DFT results

[DFT (PBE)] vacancy-ordered double perovskite Cs2PbCl6 (Fm-3m), (110) surface, 3.8 Å film: surface energy = 0.09 J/m2
[rSCAN] rock-salt InAs (Fm-3m), (001) surface, 8.5 Å film (remark: doubtful: it includes the strain energy of another functional's geometry): surface energy = 0.41 J/m2 [experiment: InAs (F-43m): surface energy = 0.43 J/m² (single crystal, (110) face, indentation)]
[PBE+D3(BJ)] SiO2 (silica) (Cc), (010) surface plane, 13.2 Å film (remark: doubtful: it includes the strain energy of another functional's geometry): surface energy = 1.85 J/m2 [experiment: SiO2 (phase not stated): mean surface energy = 0.307 J/m² (silica)]
[PET-MAD-S 1.6 (machine-learned potential)] Pd2GeSi (P21), (100) surface, 4.9 Å film: surface energy = 0.72 J/m2
[r2SCAN meta-GGA] Zr2CN (R-3m), (11-20) surface plane, 8.2 Å film (remark: doubtful: it includes the strain energy of another functional's geometry): surface energy = 3.16 J/m2
[PBE+D3(BJ)] In3Ga2As4Sb (Imm2), (100) surface plane, 8.5 Å film (remark: doubtful: it includes the strain energy of another functional's geometry): surface energy = 0.64 J/m2
[PET-OMAD-S (machine-learned potential)] Si2CGe (P3m1), (11-20) surface plane, 5.1 Å film: surface energy = 0.74 J/m2
[PET-MAD-S 1.6 (machine-learned potential)] TaWC2 (C2/m), (010) surface, 4.7 Å film: surface energy = 3.21 J/m2
[r2SCAN meta-GGA] rocksalt tin selenide, (110) surface plane, 18.9 Å film: surface energy = 0.31 J/m2
[PET-OMAD-S (machine-learned potential)] MgPb (C2/m), (100) surface plane, 5.5 Å film: surface energy = 0.38 J/m2
[DFT (PBEsol)] ThRhAl (P-62m), (10-10) surface plane, 12.3 Å film: surface energy = 1.66 J/m2
[DFT-LDA] titanium dioxide(B), (100) surface plane, 11.7 Å film (remark: doubtful: it includes the strain energy of another functional's geometry): surface energy = 0.96 J/m2 [experiment: TiO2 (rutile, P42/mnm): mean surface energy = 2.2 J/m² (surface enthalpy)]
[DFT (PBEsol)] ferroelectric LiTaO3 (R3c), (11-20) surface, 7.7 Å film: surface energy = 1.45 J/m2
[DFT (PBEsol)] Ta2O5 (tantalum pentoxide) (Pmmn), (010) surface plane, 13.1 Å film (remark: doubtful: it includes the strain energy of another functional's geometry): surface energy = 0.86 J/m2
[DFT (PBE)] BaPtSb (P-6m2), (11-20) surface plane, 4.5 Å film (remark: doubtful: it includes the strain energy of another functional's geometry): surface energy = 0.49 J/m2
[DFT (PBE)] HfMoN2 (P-6m2), (11-20) surface plane, 8.8 Å film (remark: doubtful: it includes the strain energy of another functional's geometry): surface energy = 2.17 J/m2
[MACE-MPA-0 (machine-learned potential)] BaPSe3 (P21/c), (010) surface, 8.1 Å film: surface energy = 0.33 J/m2
[EAM (force field)] NiCu2 (C2/m), (100) surface plane, 11.4 Å film: surface energy = 2.59 J/m2
[DFT (PBEsol)] CoNiAl2 (P21), (100) surface plane, 9.1 Å film: surface energy = 2.04 J/m2
[DFT (PBEsol)] orthorhombic magnesium metasilicate perovskite, (001) surface plane, 7.1 Å film (remark: doubtful: it includes the strain energy of another functional's geometry): surface energy = 1.66 J/m2
[DFT (PBEsol)] PdAuSn8 (C222), (010) surface plane, 11.5 Å film: surface energy = 0.46 J/m2
[PET-OMat-S (machine-learned potential)] ScAlN2 (R-3m), (11-20) surface, 9.1 Å film: surface energy = 2.46 J/m2
[MACE-MPA-0 (machine-learned potential)] Bi2O2S (bismuth oxysulfide) (I4/mmm), (100) surface plane, 7.6 Å film: surface energy = 0.39 J/m2
[DFT-LDA] 15R-zinc sulfide (R3m), (11-20) surface plane, 5.7 Å film (remark: doubtful: it includes the strain energy of another functional's geometry): surface energy = 0.67 J/m2
[vdW-DF-cx] B1 zinc oxide, (001) surface plane, 14.9 Å film: surface energy = 1.19 J/m2
[DFT (PBEsol)] ReTe2 (rhenium ditelluride) (Pa-3), (110) surface plane, 6.9 Å film: surface energy = 1.15 J/m2
[r2SCAN+SOC] Hf2TiC3 (I4/mmm), (110) surface plane, 11.3 Å film (remark: doubtful: it includes the strain energy of another functional's geometry): surface energy = 1.76 J/m2
[DFT (PBEsol)] FeB-type YPt, (010) surface plane, 4.5 Å film: surface energy = 1.48 J/m2
[DFT (PBEsol)] MgLuYAl (F-43m), (110) surface plane, 5.1 Å film: surface energy = 1.24 J/m2
[DFT (PBE)] zinc-blende ZnSe (F-43m), (110) surface, 4.1 Å film: surface energy = 0.24 J/m2 [experiment: surface energy = 0.6 J/m² ((110) face, fracture energy, fracture experiments)]
[DFT (PBE)] GaSb (I-4m2), (100) surface, 8.3 Å film: surface energy = 0.35 J/m2
[DFT (PBE)] TiAgAl2 (P4/mmm), (110) surface, 6.1 Å film (remark: doubtful: it includes the strain energy of another functional's geometry): surface energy = 1.33 J/m2